DFT results

ZrTaC$_2$ in R$\bar{3}$m, neutral vacant Ta site (Va$_{\mathrm{Ta}}$), 32-atom cell
functional: HSE06
electronic density of states near the Fermi level (within about 0.4 eV): 0.162 states/eV per atom

Mn$_3$V$_2$PtC$_2$ in Cm
functional: PBEsol
electronic density of states near the Fermi level (within about 0.4 eV): 0.895 states/eV per atom
spin polarization near the Fermi level: 2.42 %
G$_H$: 142.6 GPa
Hill Young's modulus E$_H$: 364.2 GPa
largest local magnetic moment (spin contribution): 0.763 Bohr magnetons
Poisson's ratio (Voigt–Reuss–Hill average): 0.277

BaAg$_2$Bi$_2$ in Cmme
functional: HSE06
electronic density of states near the Fermi level (within about 0.4 eV): 0.248 states/eV per atom

HfTiAsP in P63mc, neutral As vacancy, 32-atom cell
functional: r2SCAN
electronic density of states near the Fermi level (within about 0.4 eV): 0.422 states/eV per atom